CuFr5O2Te [P4/mmm]
functional: r2SCAN meta-GGA
remark: without LO-TO splitting
top optical phonon: 604 cm⁻¹

beta-tellurium trioxide, -4.5% isotropic strain within the (11-20) plane
functional: DFT (PBEsol)
remark: without LO-TO splitting
top optical phonon: 837 cm⁻¹

Fe2GeZn2 [P-3m1]
functional: DFT (PBEsol)
remark: without LO-TO splitting
top optical phonon: 308 cm⁻¹

AgSbSn [F-43m], +2.25% uniaxial strain parallel to [001]
functional: DFT (PBEsol)
remark: without LO-TO splitting
top optical phonon: 113 cm⁻¹

Rh5Pb [R32]
functional: DFT (PBEsol)
remark: without LO-TO splitting
top optical phonon: 214 cm⁻¹

S3TeW2 [P3m1], +2% uniaxial strain parallel to [11-20]
functional: rVV10
remark: without LO-TO splitting
top optical phonon: 396 cm⁻¹

CGeSi6 [P3m1]
functional: DFT-LDA
remark: without LO-TO splitting
top optical phonon: 644 cm⁻¹

tantalum diselenide [R-3m], +2% isotropic strain within the (0001) plane
functional: optB88-vdW
remark: without LO-TO splitting
top optical phonon: 247 cm⁻¹

Ca3Ga2O6 [I4/mmm], at 6 GPa
functional: DFT (PBEsol)
remark: without LO-TO splitting
top optical phonon: 723 cm⁻¹

As4S3O [P1], +1.5% biaxial strain in the (001) plane
functional: rVV10
remark: without LO-TO splitting
top optical phonon: 456 cm⁻¹

Cs2F4Sr [I4/mmm], at p = 4 GPa
functional: r2SCAN meta-GGA
remark: without LO-TO splitting
top optical phonon: 449 cm⁻¹

HfAuCu4 [F-43m], at 8 GPa
functional: HSE06 hybrid DFT
remark: without LO-TO splitting
top optical phonon: 356 cm⁻¹